Calculated properties

With LAK ΔSCF on r2SCAN geometries, we obtain for a Zn atom (with a share of the trapped electrons; neighbours O at 2.13, 2.15, 2.17 and 2.18 Å; nearest metal In at 2.64 Å; 2.59 Å from the defect) at interstitial H (charge -1; as a hydroxyl; nearest metals Ga at 2.5 Å, Ga at 2.6 Å, Zn at 2.6 Å, Ga at 2.8 Å and Zn at 2.9 Å) in amorphous InGaZnO4 (cooled at 270 K/ps) (remark: not checked against measurements; a learned potential made the glass; it may ionize in a larger cell; metals trap two of the electrons, and in HSE06 such forms are almost never as stable as charge +1; without the cell's charged background, about 0.2 eV higher per unit of positive charge) a Zn 2p chemical shift in binding energy, referenced to the average of all Zn sites in the defect-free film of 0.17 eV.